LDA+U+SOC gives HoAs2O4Cl (P4/mmm) a net spin moment of 0.48 μB per atom.
r2SCAN meta-GGA gives AlCNNb (P4/mmm) a density of states within about 0.4 eV of the Fermi energy of 0.244 states/eV per atom.